Computed values

r2SCAN+rVV10 run on Si(100)-(2×1), with one F on each dimer atom, etch step F2(g) → F (on a further Ge and a further Si) + F (on a further Si), with the surface's Ge-Si parted (the first reaction of F2 near the Si-Ge back bond of (*Ge)SiF3; once the site has reacted with 2 F2; Ge in place of three of the site's Si neighbours), 1.18 nm² cell (remark: the saddle may be that of another motion) finished: zero-point correction to the activation barrier (from the adsorbed state) = 0.00 eV, zero-point correction to the transition-state energy (relative to the separated reactants) = 0.02 eV
r2SCAN+rVV10 run on otherwise clean Si(001)-2×1, reaction F* + H* → HF(g) (recombinative desorption) at the two atoms of one dimer (Ge-F and Ge-H), 2.36 nm² cell finished: zero-point correction to the activation barrier = -0.08 eV, zero-point correction to the reaction energy (to the separated products) = -0.02 eV
r2SCAN+rVV10 run on hydroxylated α-cristobalite SiO₂(101) with 4.9 single silanols per nm², etch step (*NH)(*O)2SiF + HF(g) → (*O)2SiF2···*NH2 (HF adding across the Si-N back bond; NH in place of one of the site's O neighbours), surface unit cell of 1.63 nm² finished: zero-point correction to the activation barrier (from the adsorbed state) = -0.07 eV, zero-point correction to the transition-state energy (relative to the separated reactants) = 0.02 eV, zero-point correction to the adsorption energy before reaction = 0.09 eV, zero-point correction to the reaction energy (from the separated reactants to the product) = 0.16 eV